Compound & Symmetry & Case & Method & Near-Fermi-level density of states (DOS, window half-width ≈ 0.4 eV) [states/eV per atom] \\
\hline
intermetallic Zr$_{6}$Co$_{4}$AgAu & #139 & +1% uniaxial deformation along [001] & r2SCAN-L & 1.162 \\
Ge10SiC & Cm & at 2 GPa & r2SCAN+SOC & 0.078 \\